According to PBEsol, a (01-12)-oriented surface of Fe3 Sn2 (R-3m) has a surface energy of 1.50 J m⁻².

At the HSE06 level, ordered Mg0.5Zn0.5S (P-4m2) shows a calculated bandgap energy of 3.85 eV.

At the r2SCAN level, Li1 P1 Sr1 (P63/mmc) shows a density ρ of 3.13 g/cm^3, an energy relative to competing phases of -69 meV/atom and an atomization energy per atom of 3.41 eV atom⁻¹.

At the r2SCAN level, Np1 O4 Sm1 (Fddd) shows a modulus of rigidity of 72 GPa and a Young's modulus (Y) of 187 GPa.

At the HSE06+D3 level, ordered AgGaTe1.5S0.5 (C2) shows a calculated minimum direct energy gap of 1.55 eV, a calculated SOC-corrected band gap of 1.41 eV, a density ρ of 5.95 g/cm^3 and an energy relative to competing phases of 21 meV/atom.

At the r2SCAN+rVV10 level, kolbeckite (ScPO4·2H2O) shows a density ρ of 2.39 g/cm^3, an energy relative to competing phases of 13 meV/atom and an atomization energy per atom of 4.98 eV atom⁻¹. In experiments on it, the density is 2.35 g/cm³ (kolbeckite, measured specific gravity).

According to r2SCAN+U, sigma-nickel(II) pyrophosphate (P21/c) has a largest site-resolved magnetic moment of 1.74 Bohr magnetons, a magnetisation μ0M of 0.00 T and a lowest energy among non-FM spin configurations, referenced to FM of -3 meV per magnetic atom.

According to r2SCAN, the (30-31) surface of ScMgIn (P-62m) has a surface energy of 1.16 J m⁻².

At the HSE06 with spin-orbit coupling level, Bi1 Cd1 P1 (C2) shows a calculated bandgap energy of 0.00 eV.

At the r2SCAN level, cadmium chromium sulfide thiospinel shows a density ρ of 4.21 g/cm^3, an energy relative to competing phases of -38 meV/atom and an atomization energy per atom of 3.85 eV atom⁻¹. Experimentally, CdCr2S4 (Fd-3m) has a density of 4.26 g/cm³ (spinel, X-ray).

At the r2SCAN level, Li2NiGe2 (Pbam) (no spin) shows a formation energy per atom of -0.27 eV atom⁻¹.

At the r2SCAN+rVV10 level, cesium telluride (Fm-3m) shows a density ρ of 3.76 g/cm^3, an energy relative to competing phases of 20 meV/atom and an atomization energy per atom of 2.59 eV atom⁻¹. Measurements on Cs2Te (Pnma) find a density of 4.3 g/cm³ (pycnometric).